First-principles data

amorphous InGaZnO4, Zn atom (bonded to 5 O; to 4 O without the defect; 3.92 Å from the defect) at interstitial H (charge -1; as a hydroxyl; nearest metals Zn at 2.4 Å, Zn at 2.4 Å, Zn at 2.5 Å, In at 2.7 Å and Ga at 2.8 Å) by HSE06 on r²SCAN geometries (remark: such values missed their lab check; a learned potential made the glass; metals trap two of the electrons, and in HSE06 such forms are almost never as stable as charge +1; includes a lasting rearrangement of the glass) -> C_Q (e²qQ/h) of ⁶⁷Zn 27.0 MHz
amorphous In-Ga-Zn oxide (In:Ga:Zn = 1:1:2), Zn atom (bonded to 4 O; to 5 O without the defect; 2.41 Å from the defect) at an O vacancy holding two H (charge +2; as one H on metal and a hydroxyl; the missing O was bonded to 1 In and 3 Zn; nearest metals Zn at 2.0 Å, Zn at 2.0 Å, In at 2.1 Å, Zn at 2.4 Å and Zn at 3.6 Å) by LAK on r²SCAN geometries (remark: such values missed their lab check; a learned potential made the glass) -> C_Q (e²qQ/h) of ⁶⁷Zn 28.1 MHz